DFT results

fcc Cu Σ3(112)[1$\bar{1}$0] symmetrical tilt grain boundary with In solute, area per solute atom of 0.63 nm² / DFT (PBEsol) (remark: only its sign in r2SCAN was checked against measurements) / Rice-Wang change in cleavage work per impurity atom (negative when embrittling), impurity at its minimum-energy site on either cleaved surface: -0.91 eV
Rh (fcc) sigma-7 (321)[$\bar{1}$11] symmetric tilt grain boundary with B solute, area per solute atom of 0.81 nm² / RPBE (remark: only its sign in r2SCAN was checked against measurements) / free-surface minus interface segregation energy per solute atom (Rice-Wang, negative = embrittling), with the solute at its as-cleaved surface site: 0.33 eV
Mn solute at the (11$\bar{2}$1)[1$\bar{1}$00] symmetrical tilt grain boundary in hcp Ru, area per solute atom of 0.84 nm² / RPBE (remark: only its sign in r2SCAN was checked against measurements) / Rice-Wang change in cleavage work per impurity atom (negative when embrittling), impurity at its minimum-energy site on either cleaved surface: -0.50 eV
P on the Si site at the coincidence interface between tetragonal WSi$_{2}$(110) and Ti-terminated TiN(111), A = 0.71 nm² per solute, coincidence lattice of 4:9 surface meshes, azimuthal rotation 0.2°, TiN strained by 1.2% and 0.4% / DFT (PBEsol) (remark: the same calculation in r2SCAN missed its lab check; an idealized interface, with no sites tried inside the TiN; the conductor would break within itself first) / Rice-Wang ΔW$_{sep}$ per solute, solute retained on the cleaved WSi$_{2}$ surface (< 0 embrittling): 0.13 eV